Simulation summary

HSE06 run on CrPO4F in C2/c finished: calculated energy of the lowest unoccupied state relative to the highest occupied state = 1.308 eV, largest atomic spin magnetic moment = 2.043 μB
HSE06 run on Mg4CdZn3O8 in Pm, neutral Zn vacancy (site 3 of 3), 32-atom cell, from the pure elements (remark: doubtful: it includes the strain energy of another functional's geometry) finished: defect formation energy = 6.54 eV
PBEsol run on Ti3Mn8Al in P3m1, Zr_Ti (next to 3 Al, 12 Mn and 1 Ti), 1 of 9 replaced finished: electronic density of states near the Fermi level (within about 0.4 eV) = 1.141 states/eV per atom
HSE06 run on CaY2O4 in Cmcm, Sr_Y, 1 of 8 replaced finished: substitution energy E_sub = 5.10 eV
BEEF-vdW run on Hf3Ge2 in P4/mbm, Li_Hf (4-fold site), 1 of 18 replaced (remark: doubtful: it includes the strain energy of another functional's geometry) finished: substitution energy E_sub = 1.11 eV
r2SCAN run on RuCoCu2 in P4/mmm, (1 1 0) facet, 8.8 Å thick finished: total magnetic moment per atom = 0.86 μB/atom
AM05 run on Na2YScSe4 in P2/m, neutral V_Y, supercell size: 32 atoms (remark: doubtful: the moment doesn't fit the electron count, so bands are partly filled on this k-mesh) finished: total spin magnetic moment of the cell = 1.997 μB, largest atomic spin magnetic moment = 0.203 μB
mBEEF run on Ti2FeRh5B2 in P4/mbm, neutral Rh vacancy (4-fold site), 40-atom cell, from the pure elements (remark: doubtful: it includes the strain energy of another functional's geometry) finished: defect formation energy = 2.16 eV